First-principles data

According to r2SCAN+rVV10, the (101) surface of Ru2Co3Al5 (P4/mmm) (11.3 Å film) has a work function of 3.99 eV.
At the PET-MAD-S 1.6 (machine-learned potential) level, trigonal Ba$_{7}$Sr$_{4}$Ca (P$\bar{3}$m1) shows a bulk modulus of 8 GPa.
At the PET-OMat-S (machine-learned potential) level, tetragonal Y$_{8}$InSe$_{4}$ (I4/m) shows a volume of 27.6 Å³ per atom.
At the HSE06+D3(BJ) level, Hf2ZrS4Te2 (P3m1) shows a density of states within about 0.4 eV of the Fermi level of 0.148 states/eV per atom.